LDA predicts that the non-polar Pbcn phase of HfO2 with 6.25% of the cations replaced by Al and 6.25% by Nb (epitaxially strained to the (001) plane of the polar phase at -2% biaxial strain, in its own lowest-energy orientation, single Hf28Al2Nb2O64 SQS) (remark: not checked against measurements) has a shortest lattice parameter of the pseudocubic cell of 4.842 Å, an intermediate pseudocubic lattice parameter of 5.075 Å and a longest pseudocubic lattice parameter of 5.610 Å.
rev-vdW-DF2 gives an ordered monolayer of the aminosilane C12H29NSi (O-H* + R-SiMe2(NMe2) → O-SiMe2R* + HNMe2, R = octyl) on Si(111), with one OH on each top Si atom (2.23 × 10¹⁴ molecules/cm², 2 per cell) (remark: this kind of calculation missed its lab check; such changes were mostly too negative) a Φ_coated − Φ_uncoated (step in E_vac at zero band bending) of -0.08 eV.
transition-state theory on PBEsol with r2SCAN+rVV10's prefactor predicts that a single Hf adatom at an A step (with a square microfacet) of Cu(111) (remark: the same calculation in r2SCAN+rVV10 missed its lab check on barriers; the adatom is metastable, as it's lower once it enters or rearranges the surface; the prefactor is assumed, and may be tenfold off; only a scale, as the barrier is under 3 kT) has an exchange rate per path for step descent at 25 °C of 6.5e+11 s⁻¹, an exchange rate per path for step descent at 100 °C of 7.6e+11 s⁻¹, an exchange rate per path for step descent at 250 °C of 9.1e+11 s⁻¹ and an exchange rate per path for step descent at 400 °C of 1e+12 s⁻¹.
r2SCAN+rVV10 predicts that (0001)-oriented wurtzite-type Ga0.67Sc0.33N between W-terminated WN(0001) electrodes at zero bias (8 cation planes thick, ordered alloy with zigzag chains of the rarer cation, NiAs-type WN strained to fit the film, single domain, at the interface that the polarization points away from) (remark: not checked against measurements; an interface reacted) has a N(film)–W(electrode) contacts per unit interface area of 31.7 per nm², a shortest N(film)–W(electrode) distance of 2.03 Å, a mean interfacial bond length between film N and electrode W of 2.09 Å, a Ga(film)–W(electrode) contacts per unit interface area of 21.1 per nm², a shortest Ga(film)–W(electrode) distance of 2.64 Å and a mean interfacial bond length between film Ga and electrode W of 2.99 Å.
r2SCAN molecular dynamics gives the recoil ejection of AlCl from the surface of initially bare α-Al2O3(0001), then modified (O replaced by 2 Cl: 2.9 per nm²) (kick along the outward normal to the group fragment of 1 Al and 1 Cl as a whole with ligands that it shared with its neighbours, which has 3 Al-O and 1 Cl-Al bonds to the surface and whose Al lies 2.31 Å below the highest atom, 1.37 nm² cell at 0 K, one trajectory after a recoil of 22.56 eV) a potential energy change at 6.5 fs of 1.98 eV, a potential energy change at 13.23 fs of 5.37 eV, a potential energy change at 20.39 fs of 8.44 eV, a potential energy change at 29.53 fs of 11.37 eV, a potential energy change at 39.61 fs of 12.95 eV and a potential energy change at 50.59 fs of 13.80 eV.
r²SCAN predicts that a Ga atom (bonded to 4 O; to 5 O without the defect; 2.25 Å from the defect) at an O vacancy (charge 0; the missing O was bonded to 3 Ga; nearest metals Ga at 1.6 Å, Ga at 1.7 Å, Ga at 2.3 Å, Ga at 3.2 Å and Ga at 3.3 Å) in amorphous Ga-Zn-O with Ga:Zn = 5:1 (remark: not checked against measurements; a learned potential made the glass; includes a lasting rearrangement of the glass; with the core hole its sign may differ) has a Ga 1s BE shift (initial state only) vs. mean Ga BE of the defect-free film of 0.36 eV and an initial-state ΔBE(Ga 1s) vs. the same atom without the defect of -0.03 eV.
r2SCAN ΔSCF gives an In atom (neighbours O at 2.10, 2.12, 2.16, 2.17, 2.18 and 2.37 Å; nearest metal Zn at 3.14 Å) in amorphous In-Zn-O with In:Zn = 5:1 (undefected host, quenched structure no. 6) (remark: not checked against measurements; a learned potential made the glass) a core-electron binding energy shift ΔCEBE of In 3d from the In mean in the defect-free film of -0.39 eV.
ωB97M-V//ωB97X-D3(BJ) gives the gas-phase protolysis Ru(CH2CHCH2)2(cod) + HCl → Ru(CH2CHCH2)(cod)Cl + CH3CHCH2 (cod: 1,5-cyclooctadiene) (remark: this method missed its lab check on activation energies) an enthalpy of the singlet transition state for step 1 of 2 relative to the separated reactants at 298 K of 56.9 kJ/mol.
PBEsol on r2SCAN+rVV10 geometries predicts that the 8-formula-unit perovskite BaTiO3 cell containing 1 W in place of Ti and 1 vacant Ba site (lowest-energy configuration found, zero stress, space group R3m, pseudocubic axes with a ≤ b ≤ c) (remark: this method missed its lab check) has a high-frequency dielectric constant along a of 5.95, an ε^∞_bb of 5.95 and an ε^∞_cc of 5.95.
HSE06-D3(BJ)//r2SCAN+rVV10 predicts that the etch step (*Ge)(*GeH)2GeH + CF2(g) → (*Ge)(*GeH)GeH-CF2-*GeH (CF2 inserting into the Ge-Ge chain bond) on (110) surface of germanium with every outermost atom terminated by a single hydrogen atom (supercell cross-section 1.36 nm²) (remark: r2SCAN+rVV10 missed its lab check on barriers; a barrierless path may exist) has an intrinsic activation barrier (referenced to the adsorbed reactants) of 0.84 eV, an E(TS) − E(separated reactants) of 0.69 eV, an E_a,rev of 1.91 eV and an overall energy barrier (largest rise from any state to a later one) of 0.84 eV.
r2SCAN on HSE06 geometries predicts that titanium-site ruthenium in rutile titanium dioxide [P4_2/mnm] (charge +1, spin 3/2, about D2h symmetry, nucleus: O with 1 Ru at 1.96 Å and 2 Ti at 1.99 Å, 1.96 Å from the atom with the most spin, mean of 2 alike) has an oxygen-17 quadrupole coupling constant (QCC) of -4.00 MHz and a spin-up minus spin-down electron count in the atom's Voronoi cell of 0.089 electrons.
HSE06-D3(BJ)//r2SCAN+rVV10 predicts that the etch step (*O)3Si(OH) + HF(g) → (*O)2SiF(OH) + *OH (HF breaking the Si-O back bond) on α-quartz SiO2(10-10) with 7.6 vicinal silanols per nm² (1.31 nm² cell) (remark: not checked against measurements) has a pre-reaction adsorption energy (negative = favorable) of -0.64 eV.
r²SCAN predicts that a Zn atom (bonded to 5 O; to 4 O without the defect; 3.57 Å from the defect) at an O vacancy (charge 0; the missing O was bonded to 3 In and 1 Zn; nearest metals In at 1.8 Å, Zn at 2.1 Å, In at 2.3 Å, In at 2.3 Å and Ga at 3.3 Å) in a-In–Ga–Zn–O with cation ratio In:Ga:Zn = 2:1:1 (remark: not checked against measurements; a learned potential made the glass; with the core hole its sign may differ) has a Zn 1s BE shift (initial state only) vs. mean Zn BE of the defect-free film of -0.20 eV and an initial-state ΔBE(Zn 1s) vs. the same atom without the defect of 0.05 eV.
HSE gives a silicon monovacancy near the interface of Si2N2O with the (001) face of silicon (depth 5.2 Å in Si (interface 1), site coordinated by 4 Si) (remark: one site in one model; one charge is only metastable; a nearby site is lower; a lower state of another sort isn't counted; this method missed its lab check) a defect level (+1/0) above E_V of a-Si2N2O of 1.26 eV, a (+1/0) charge transition level below the CBM of amorphous Si2N2O of 3.75 eV, a Fermi energy relative to the Si VBM at which charge states -1 and -2 are equally stable of 1.14 eV, an E_CBM(Si) − ε(-1/-2) of -0.02 eV, a defect level (-1/-2) above E_V of a-Si2N2O of 2.63 eV and a (-1/-2) charge transition level below the CBM of amorphous Si2N2O of 2.38 eV.
r2SCAN+rVV10 predicts that the ligand transfer O* + SOF2 → O-SOF* + F*, which hands F to a top Hf atom (originally bonded to 6 O) on clean m-HfO2(-111) (1.31 nm^2 surface supercell) has a d(F–Hf) of the new bond in the product of 1.92 Å and a d(S–O) of the new bond in the product of 1.54 Å.
ωB97X-D3(BJ) predicts that gaseous CoFCl(tmeda) (name: chlorofluoro(tetramethylethylenediamine)cobalt) has a Co–F interatomic distance of 1.836 Å, a Co–Cl interatomic distance of 2.218 Å, a minimum Co–N distance between central atom and ligand of 2.128 Å, a longest Co(center)–N(ligand) distance of 2.133 Å, a Cl–Co–F angle of 136 deg and a narrowest Cl–Co–N angle of 108 deg.
r²SCAN gives an In atom (bonded to 5 O at 2.10 to 2.12 Å) in a-In–Ga–Zn–O with cation ratio In:Ga:Zn = 1:4:1 (undefected host, quenched structure no. 6) (remark: such values missed their lab check, which had only other elements; a learned potential made the glass) a ¹¹⁵In quadrupolar coupling constant C_Q of 142 MHz and a η_Q of 0.75.
r²SCAN gives an In atom (with a share of the trapped electrons; neighbours O at 2.06, 2.12, 2.18 and 2.38 Å; nearest metal In at 2.71 Å; 3.91 Å from the defect) at interstitial H (charge -1; as a hydroxyl; nearest metals In at 2.4 Å, Ga at 2.6 Å, In at 2.6 Å, In at 2.7 Å and In at 2.8 Å) in amorphous In-Ga oxide (In:Ga = 3:1) (remark: a learned potential made the glass; it may ionize in a larger cell; metals trap two of the electrons, and in HSE06 such forms are almost never as stable as charge +1) a gain ΔN_s in sphere-integrated s-state occupation, referenced to the same atom in the defect-free system of 0.14.
r2SCAN + defect scattering theory gives an oxygen interstitial next to a vacant scandium site in ScAl2 [Fd-3m] (remark: not checked against measurements) a Δρ_0/c in the dilute limit of 44.7 μΩ cm per at.%.
HSE06 on r2SCAN geometries gives an O atom (bonded to 2 In and 1 Ga at 1.90 to 2.21 Å) in amorphous In-Ga-O with In:Ga = 1:5 (undefected host, quenched structure no. 5) (remark: such values missed their lab check; a learned potential made the glass; the sign means little, as η is near 1) a ¹⁷O quadrupolar coupling constant C_Q of 5.52 MHz.
r²SCAN gives an O atom (bonded to 2 In and 1 Zn; to 3 In and 1 Zn without the defect; 3.04 Å from the defect) at an O vacancy holding two H (charge 0; as two H on metals; the missing O was bonded to 3 In and 1 Ga; nearest metals Ga at 1.8 Å, In at 2.3 Å, In at 2.4 Å, In at 2.5 Å and In at 3.6 Å) in a-In–Ga–Zn–O with cation ratio In:Ga:Zn = 10:1:1 (remark: not checked against measurements; a learned potential made the glass; includes a lasting rearrangement of the glass; with the core hole its sign may differ) an O 1s BE shift (initial state only) vs. mean O BE of the defect-free film of -0.58 eV and an initial-state ΔBE(O 1s) vs. the same atom without the defect of -0.19 eV.
HSE06 (relaxed in HSE06) predicts that N on O's site in amorphous InGaZnO4 (at an O site originally bonded to Ga at 1.92 Å, Zn at 2.00 Å, Ga at 2.11 Å, In at 2.25 Å) (remark: a learned potential made the glass; not checked against measurements, and a related check on crystals missed; one site in one model; includes a lasting rearrangement of the glass) has an incorporation energy of ½N2 into the O vacancy (initial charge 0, final charge -1, Fermi energy at the CBM, negative if exothermic) of -0.63 eV and an incorporation energy of ½N2 into the O vacancy (initial charge +2, final charge -1, Fermi energy at the CBM, negative if exothermic) of -0.32 eV.
r2SCAN+rVV10 predicts that wurtzite GaN with Ca on 16.7% of the cation sites and Si on 16.7% of the cation sites ((0001) film at 0% biaxial strain, one quasi-random Ga32Ca8Si8N48 cell, single domain) (remark: not checked against measurements) has a stress-form piezoelectric constant (e33) of 0.74 C/m2, a stress-form piezoelectric constant (e31) of -0.47 C/m2, a stress-form piezoelectric constant (e15) of -0.32 C/m2 and a piezoelectric stress constant e31,f of a clamped thin film of -0.72 C/m2.
HSE06 at r2SCAN's lattice predicts that indium-site silicon next to a vacant indium site in c-indium oxide (charge -2, C1 symmetry, local vibrational mode: the highest of 4, mainly a stretch of O-Si) (remark: its lab check passed, but had no case like this) has a ν_harm of 927 1/cm.